Calculated properties

At the level of a mean-field microkinetic model on optB88-vdW//rev-vdW-DF2 (worse than guessing on published processes), thermal ALD of Ni2Al3 on Al-terminated Ni2Al3(10-11) from Ni(tmeda)Cl2, then AlI3, then H2 (doses: 10 Pa for 2 s then 100 Pa for 10 s then 100 Pa for 10 s, with 5 s purges, tmeda: tetramethylethylenediamine) (remark: this model missed its lab check; the precursor already loosens a ligand as it lands; the model has no sink for the precursor's carbon, so any that stays limits growth; no growth of Ni2Al3; that may be false, as this functional puts deposition too far uphill) shows a net growth per cycle (GPC) of Al at 100 °C of 0.00 atoms/nm², a net growth per cycle (GPC) of Ni at 100 °C of 0.00 atoms/nm², a net growth per cycle (GPC) of Al at 200 °C of 0.00 atoms/nm², a net growth per cycle (GPC) of Ni at 200 °C of 0.00 atoms/nm², a net growth per cycle (GPC) of Al at 400 °C of 0.0095 atoms/nm² and a net growth per cycle (GPC) of Ni at 400 °C of 0.079 atoms/nm².
At the HSE06-D3(BJ) level, the band of the symmetric N-C stretch of CH3 bonded to N (one mode per cell) at the reacting site after the step SiMe3(NMe2) → SiMe3* + NMe2* on bare MgO(100) (1.4 nm² cell) (remark: such values missed their lab check in r2SCAN+rVV10; the product may have lower forms) shows an ω_harm of 978 cm^-1.
According to rev-vdW-DF2, a bilayer of α-In2Se3-type Ga2Te3 (fourfold side down) in AbBcA BaAcB stacking (stacking sequence read from the bottom up, capital letters denote anions) (remark: not checked against measurements; rough, as the gap is nearly or fully closed; a layer's own planes slip at some shifts, so it may keep its form only by symmetry; sensitive to the choice of valence shells) has a vdW gap d_vdW (atomic plane to atomic plane) of 3.280 Å.
At the r2SCAN level, F on O's site next to a vacancy of In in bixbyite In2O3 in Ia-3 (on the In site with 6 O neighbours at a mean 2.19 Å, net spin 2 μB at charge +2 and 1 μB at charge +1) (remark: the same atoms are lower as another defect; one charge would lose its carrier to a band; from an extrapolated curve; such values missed their lab check) shows a relaxation energy in charge state +2, from the equilibrium geometry of charge state +1 of 0.43 eV and a Huang–Rhys factor on the q = +2 potential energy surface, starting from the q = +1 structure of 12.
At the HSE06 level, As on Al's site near the interface of Al2O3 on cation-terminated In0.5Ga0.5As(001) (5.8 Å into the amorphous Al2O3 from interface 1, the upper cation-terminated (001) face of In0.5Ga0.5As against Al2O3, at a site bonded to 5 O) (remark: one site in one model; one charge is only metastable; includes a wider rearrangement of the stack; not converged with the cell's size; this method missed its lab check) shows a (+1/0) charge transition level above the VBM of amorphous Al2O3 of 0.68 eV and a conduction band minimum of amorphous Al2O3 minus the (+1/0) charge transition level of 4.76 eV.
At the r2SCAN level, a Zn atom (bonded to 4 O; 3.91 Å from the defect) (the higher in coupling of 2 such) at an O vacancy (charge +2; the missing O was bonded to 1 Ga and 3 Zn; nearest metals Ga at 2.1 Å, Zn at 2.3 Å, Zn at 2.4 Å, Zn at 2.5 Å and Zn at 3.2 Å) in amorphous Ga-Zn-O with Ga:Zn = 1:2 (remark: such values missed their lab check; a learned potential made the glass) shows a C_Q(⁶⁷Zn) of 26.7 MHz and an electric-field-gradient (EFG) asymmetry η of 0.45.
At the PBEsol level, in-plane Zn diffusion along the coincidence interface between Cu(111) and Si-terminated 3C-SiC(111) (13:9 supercell match, relative rotation 13.9°, with the strain (-1.4% and -1.4%) applied to SiC) (remark: the same calculation in r2SCAN missed its lab check; an idealized interface) shows a migration energy of the Zn–vacancy pair on Cu sites along [-101] of 0.79 eV and a migration energy of the Zn–vacancy pair on Cu sites along [1-21] of 0.79 eV.
At the RPBE//r2SCAN+rVV10 level, the reaction HfCl3* + F* → Hf vacancy + HfFCl3(g) at a top Hf atom (originally bonded to 6 F; already out on the surface, 6.3 Å from its lattice site) on fluorinated monoclinic HfO2(-111), with 18.3 F per nm² (in a rebuilt form of the surface, 1.31 nm² cell) (remark: not checked against measurements; the surface has many rebuilt forms, and lower ones may exist; the surface is metastable, as it has a lower form) shows an etch product desorption energy of 0.57 eV.
According to transition-state theory on rev-vdW-DF2 with r2SCAN+rVV10's prefactor, a single Cu adatom on monolayer 1T-HfSe2 (remark: the same calculation in r2SCAN+rVV10 missed its lab check on barriers) has an adatom hop rate per path along the easy diffusion direction at 25 °C of 2800 s⁻¹, an adatom hop rate per path along the easy diffusion direction at 100 °C of 190000 s⁻¹, an adatom hop rate per path along the easy diffusion direction at 250 °C of 2.2e+07 s⁻¹ and an adatom hop rate per path along the easy diffusion direction at 400 °C of 3.1e+08 s⁻¹.
At the rev-vdW-DF2 level, an ordered monolayer of the sulfonic acid C8H18O3S (R-SO3H → RSO3* + H*, R = octyl, H* on a surface anion) on bare tetragonal SrTiO3(001), TiO2-ended (3.3 × 10¹⁴ molecules/cm², 1 per cell) (remark: this kind of calculation missed its lab check) shows a monolayer thickness (top atom of the uncoated surface to top atom of the molecules, excluding H) of 8.7 Å.
According to PBEsol, the band of the umbrella of CH3 bonded to Si (3 modes per cell) at the reacting site after the step SiMe3(NMe2) → SiMe3* + NMe2* on clean hexagonal La2O3(0001) (cell area 1.2 nm²) (remark: such values missed their lab check in r2SCAN+rVV10; the product may have lower forms) has a harmonic freq. (intensity-weighted avg.) of 1216 cm^-1.
According to transition-state theory on r2SCAN+rVV10, a niobium adatom on aluminum (111) (remark: this method missed its lab check on barriers; functionals disagree on its spin) has an adatom hop rate per path along the easy diffusion direction at 25 °C of 7.6e+09 s⁻¹, an adatom hop rate per path along the easy diffusion direction at 100 °C of 2.4e+10 s⁻¹ and an adatom hop rate per path along the easy diffusion direction at 250 °C of 9.2e+10 s⁻¹.
According to LAK ΔSCF on r2SCAN geometries, a Zn atom (neighbours O at 1.96, 2.05, 2.12 and 2.30 Å; H at 1.74 Å; nearest metal Zn at 2.82 Å; 1.74 Å from the defect) at an O vacancy holding one H (charge +1; as H on metal; the missing O was bonded to 2 In and 1 Zn; nearest metals Zn at 1.9 Å, In at 2.2 Å, In at 2.5 Å, Zn at 3.2 Å and In at 3.2 Å) in amorphous In-Zn-O with In:Zn = 5:1 (remark: not checked against measurements; a learned potential made the glass; without the cell's charged background, about 0.2 eV higher per unit of positive charge) has a Zn 2p core-level binding energy shift relative to the Zn average in the defect-free film of 0.49 eV.
At the r2SCAN level, an ordered alloy formed by replacing 1 out of every 16 Ru atoms with Ta in ruthenium (Ru) in P6_3/mmc (cell formula Ru15Ta, SG P-6m2, charge 0) (remark: good to about 1 Å³) shows a (V_alloy − V_host) per Ta atom of 3.9 Å3.
At the r2SCAN+rVV10 level, the etch step CF3I(g) → CF3 (on 1 O) + I (on 1 Al), with the surface's O-Al and O-Al formed, and O-Al parted (CF3I breaking its C-I bond) on pristine amorphous Al2O3 (1.11 nm² surface cell) (remark: one patch of a glass that a learned potential made; charges from the smooth valence density) shows a Bader charge QB (reacting Al, TS) of 2.42 e, a Bader charge QB (reacting O, TS) of -1.66 e, a Bader charge QB (reacting C, TS) of 2.56 e and a Bader charge QB (reacting I, TS) of -0.62 e.
At the r2SCAN + Landauer transport level, H solute at the Σ = 7 (111) twist boundary in face-centred cubic Cu (interstitial solute, N/A = 0.86 nm⁻²) (remark: this method missed its lab check on pure metals' clean boundaries; the solute changed the boundary's structure; may not be converged) shows a ΔRA relative to the clean boundary of 0.005 fΩ m², an area-normalized resistance of 0.108 fΩ m², a mean electron reflectivity of 10.8 % and an area-normalized Landauer conductance of 0.9962 ×10¹⁵ S/m².